{"compound": "trigonal Li2ZnGe3", "space_group": "P3m1", "method": "r²SCAN", "shear modulus [GPa]": 32.8, "Young's modulus [GPa]": 83}
{"compound": "CdUO4", "space_group": "Cmmm", "method": "r²SCAN", "shear modulus [GPa]": 44, "Young's modulus [GPa]": 120}
{"compound": "trigonal TaVC", "space_group": "P3m1", "method": "r²SCAN", "shear modulus [GPa]": 126, "Young's modulus [GPa]": 323}
{"compound": "HfNbNi6", "space_group": "P-6m2", "method": "r²SCAN", "shear modulus [GPa]": 89, "Young's modulus [GPa]": 234}